First-principles data

FeSi (iron monosilicide) (Pm-3m, No. 221), biaxially strained by +1% in the (110) plane
functional: TPSS
mean atomic volume: 10.3 Å3/atom

NbTaVC3 (Imm2, No. 44)
functional: PET-OMat-S (machine-learned potential)
mean atomic volume: 10.7 Å3/atom

Ga2CdPt2 (P-3m1, No. 164)
functional: PET-OMat-S (machine-learned potential)
mean atomic volume: 18.3 Å3/atom

Al6P5As (Pmm2)
functional: DFT-r2SCAN
mean atomic volume: 20.9 Å3/atom

IrAlF6 (R-3)
functional: DFT-HSE06
mean atomic volume: 11.8 Å3/atom

RuSrBa2O6 (I4/m, No. 87), biaxially strained by -1.5% in the (001) plane
functional: DFT-HSE06
remark: not the ground state
mean atomic volume: 15.1 Å3/atom

HfW (P21/m)
functional: TM
mean atomic volume: 18.2 Å3/atom

NbWS4 (P-6m2, No. 187)
functional: r2SCAN+D3(BJ)
mean atomic volume: 18.7 Å3/atom